Calculated properties

When the water-solvated [Cu(C5H7O2)(OH)(H2O)2] complex (square pyramidal, doublet, ligand bound by 2 carbonyl O; ligand, in any protonation state: acetylacetonate) is calculated with B3LYP-D4/C-PCM with no outer waters, the highest harmonic wavenumber is 3844 cm-1. We ran B3LYP-D4/C-PCM with no outer waters on aqueous [Al(C2H3O2)3(H2O)3] (octahedral, singlet, ligand bound by 3 carboxyl O; ligand, in any protonation state: acetate) and found that its highest harmonic wavenumber is 3791 cm-1. We ran B3LYP-D4/C-PCM with no outer waters on the water-solvated [RuF3(H2O)3] complex (octahedral, S = 1/2) and found that its highest harmonic wavenumber is 3792 cm-1. When [Ru(C5H7O2)(H2O)4]²⁺(aq) (octahedral, doublet, ligand bound by 2 carbonyl O; ligand, in any protonation state: acetylacetonate) is calculated with B3LYP-D4/C-PCM with no outer waters, the highest harmonic wavenumber is 3785 cm-1.